{"compound": "Al₃CHf₆N₂", "space_group": "C2/m", "method": "r2SCAN-L", "density of electronic states g(E) within roughly 0.4 eV on either side of the Fermi level [states/eV per atom]": 0.310}
{"compound": "HfZr3Ag8", "space_group": "Immm", "method": "r2SCAN meta-GGA", "density of electronic states g(E) within roughly 0.4 eV on either side of the Fermi level [states/eV per atom]": 0.498}
{"compound": "TaNb2Ru3Ni3Cu3", "space_group": "P-1", "method": "rev-vdW-DF2", "density of electronic states g(E) within roughly 0.4 eV on either side of the Fermi level [states/eV per atom]": 0.402}
{"compound": "Ru2CuAl3", "space_group": "P2/m", "method": "SCAN", "density of electronic states g(E) within roughly 0.4 eV on either side of the Fermi level [states/eV per atom]": 0.284}
{"compound": "HfPd₁₀Ta", "space_group": "C2/m", "method": "PBEsol+SOC", "density of electronic states g(E) within roughly 0.4 eV on either side of the Fermi level [states/eV per atom]": 0.536}
{"compound": "B₄MgY", "space_group": "P6/mmm", "system": "superlattice period 1 + 1", "method": "r2SCAN+SOC", "density of electronic states g(E) within roughly 0.4 eV on either side of the Fermi level [states/eV per atom]": 0.261, "free-carrier plasma energy averaged over all directions [eV]": 4.078, "in-plane Drude plasma frequency [eV]": 4.461, "Drude plasma energy ħω_p along the c axis [eV]": 3.179, "orientationally averaged ρλ figure of merit [10⁻¹⁶ Ω m²]": 17.45, "basal-plane resistivity scaling figure of merit (ρ_0λ) [10⁻¹⁶ Ω m²]": 14.85}
{"compound": "Mo₅Ta", "space_group": "P1̄", "method": "r2SCAN+SOC", "density of electronic states g(E) within roughly 0.4 eV on either side of the Fermi level [states/eV per atom]": 0.487}
{"compound": "Co₂GeLi", "space_group": "I4/mmm", "method": "HSE06 hybrid DFT", "density of electronic states g(E) within roughly 0.4 eV on either side of the Fermi level [states/eV per atom]": 0.260}
{"compound": "MgO₄Ti₂", "space_group": "Fd3̄m", "system": "(110)-plane biaxial strain: +1%", "method": "TM", "density of electronic states g(E) within roughly 0.4 eV on either side of the Fermi level [states/eV per atom]": 0.603, "E_strained − E_unstrained [meV/atom]": 1.451, "mean in-plane stress (negative in compression) [GPa]": 2.430}
{"compound": "Pd₉Ta₂V", "space_group": "P3̄m1", "method": "GGA-PBEsol", "density of electronic states g(E) within roughly 0.4 eV on either side of the Fermi level [states/eV per atom]": 0.889, "spin polarization near E_F [%]": 44.50, "Hill shear modulus [GPa]": 93.65, "polycrystalline Young's modulus (Hill) [GPa]": 246.3, "frequency of the highest optical mode at Γ in the computed cell [cm⁻¹]": 221.3, "largest atomic spin magnetic moment [μB]": 2.274}
{"compound": "MoGaSb", "space_group": "I4mm", "method": "HSE06 hybrid DFT", "density of electronic states g(E) within roughly 0.4 eV on either side of the Fermi level [states/eV per atom]": 0.092}
{"compound": "Bi₂La₂Lu₂PSb", "space_group": "P2/m", "method": "GGA-PBEsol", "density of electronic states g(E) within roughly 0.4 eV on either side of the Fermi level [states/eV per atom]": 0.236, "Hill shear modulus [GPa]": 34.78, "polycrystalline Young's modulus (Hill) [GPa]": 88.10, "frequency of the highest optical mode at Γ in the computed cell [cm⁻¹]": 235.7, "Poisson's ratio (Voigt–Reuss–Hill average)": 0.267, "polycrystalline P-wave velocity [km/s]": 3.594}